AlN(0001), with NH2 on three in four of the top Al atoms and NH3 on the rest, carrying the product of N-H* + Mo(NtBu)2(NMe2)2 → N-Mo(NtBu)2(NMe2)* + HNMe2, reaction Mo(NtBu)2(NMe2)* + H2 → MoH(NtBu)2* + HNMe2, 1.00 nm² cell, gas at 10 Pa by transition-state theory on HSE06-D3(BJ)//r2SCAN+rVV10 (remark: not checked against measurements; the adsorbed and transition states count from slightly different forms of the surface; the polar slab has an unscreened field; the precursor's own reaction is doubtful; the reference surface relaxed to a lower form) => Arrhenius activation energy of the reaction from the adsorbed state (250 °C) 1.75 eV, log10 of the rate constant of the reaction from the adsorbed state in s⁻¹ (250 °C) -7.6
gaseous MoCl2(CO)2⁺, doublet, cation of: dicarbonyldichloromolybdenum by PBE0-D3(BJ)//ωB97X-D3(BJ) => electronic energy of the quartet relative to the doublet 0.44 eV